{"formula": "AsIn₃P₂", "sg": "Imm2", "case": "(100) surface plane, 4.2 Å thick", "xc": "r²SCAN+D4", "remark": "doubtful: it includes the strain energy of another functional's geometry", "γ_surf [J/m2]": 0.63}
{"formula": "Ni₄Pd", "sg": "C2/m", "case": "(100) surface plane, 10.8 Å thick", "xc": "LDA", "remark": "doubtful: it includes the strain energy of another functional's geometry", "γ_surf [J/m2]": 2.82}
{"formula": "AlAu", "sg": "P2₁/m", "case": "(010) surface plane, 8.7 Å thick", "xc": "PBE", "γ_surf [J/m2]": 1.01}
{"formula": "CsCNS", "sg": "Pnma", "case": "(100) surface, 7.9 Å film", "xc": "SevenNet-0 (machine-learned potential)", "γ_surf [J/m2]": 0.09}